DFT results

Sr2CaPt7B2 (space group R-3m) was studied in r2SCAN meta-GGA, where its average atomic basin volume of strontium from Bader analysis equals 17.2 Å³, its average atomic basin volume of calcium from Bader analysis equals 12.3 Å³, its average atomic basin volume of platinum from Bader analysis equals 20.9 Å³ and its average atomic basin volume of boron from Bader analysis equals 6.3 Å³.